Br substituting for Te in rock-salt GaTe (space group Fm-3m) (1 in 27) was studied in MACE-MPA-0 (machine-learned potential), where its substitution energy E$_{sub}$ equals -0.66 eV.